{"compound": "4H-SiC", "system": "Al_C, 4H polytype, hexagonal (h) C site, charge +1, 2 unpaired electrons, no free-carrier scattering, averaged over directions", "method": "HSE06 (partly with r2SCAN force constants) + T-matrix and Boltzmann transport", "remark": "the same calculation in r2SCAN missed its lab check on dopants that give free carriers; the defect's scattering is probably a little low; leaves out scattering by the defect's spin or reorientation; rough, as it's largely extrapolated to long waves; from a small supercell, whose images affect the defect strongly", "lattice thermal conductivity at 300 K (1e21 defects/cm³) [W/(m K)]": 63.5}
{"compound": "ZnInGaO4", "space_group": "R3m", "system": "Ca_Zn, ordered model, neutral, 1e20 defects/cm³", "method": "r2SCAN + T-matrix and Boltzmann transport", "remark": "this method missed its lab check; the real, disordered material conducts heat much less well", "lattice thermal conductivity at 300 K (perpendicular to c) [W/(m K)]": 24.3, "lattice thermal conductivity at 300 K (along c) [W/(m K)]": 18.1}
{"compound": "AlN", "system": "Ce_Al, charge +1, no free-carrier scattering, 1e20 defects/cm³", "method": "HSE06 (partly with r2SCAN force constants) + T-matrix and Boltzmann transport", "remark": "the same calculation in r2SCAN missed its lab check on dopants that give free carriers; the defect's scattering is probably a little low", "lattice thermal conductivity at 300 K (perpendicular to c) [W/(m K)]": 108, "lattice thermal conductivity at 300 K (along c) [W/(m K)]": 113}
{"compound": "wurtzite GaN", "space_group": "P63mc", "system": "Mo on Ga's site, charge +3, no free-carrier scattering, 1e20 defects/cm³", "method": "PBEsol (partly with r2SCAN force constants) + T-matrix and Boltzmann transport", "remark": "the same calculation in r2SCAN missed its lab check on dopants that give free carriers; the defect's scattering is probably a little low; from a small supercell, whose images affect the defect strongly", "lattice thermal conductivity at 300 K (perpendicular to c) [W/(m K)]": 120, "lattice thermal conductivity at 300 K (along c) [W/(m K)]": 108}
{"compound": "beta-Ga2O3", "system": "La_Ga, octahedral Ga site, neutral, averaged over directions", "method": "HSE06 (partly with r2SCAN force constants) + T-matrix and Boltzmann transport", "remark": "the same calculation in r2SCAN missed its lab check", "lattice thermal conductivity at 300 K (1e17 defects/cm³) [W/(m K)]": 16.2, "lattice thermal conductivity at 300 K (1e18 defects/cm³) [W/(m K)]": 16.1, "lattice thermal conductivity at 300 K (1e19 defects/cm³) [W/(m K)]": 15.3, "lattice thermal conductivity at 300 K (1e20 defects/cm³) [W/(m K)]": 11.6, "lattice thermal conductivity at 300 K (1e21 defects/cm³) [W/(m K)]": 5.63}